At the derived from the RPA on formation and cohesion (on PBEsol's orbitals) level, rhombohedral Cu3S8Tl (space group R-3) shows a ΔEf per S atom (RPA) of -0.19 eV.